Computed values

SiCl4 adsorbed on Ni/Si-terminated NiSi(111) precovered with 0.6 iPr-dad per nm², 1.54 nm² cell, iPr-dad: 1,4-diisopropyl-1,4-diazabutadiene by rev-vdW-DF2 -> Cl-Si bond length within the adsorbate 2.04 Å